## Cd$_2$O$_8$SSe (Pm), silver on the cadmium site (site 2 of 2), 1 in 4
MACE-MPA-0+D3(BJ) (machine-learned potential) results
substitution energy: 3.07 eV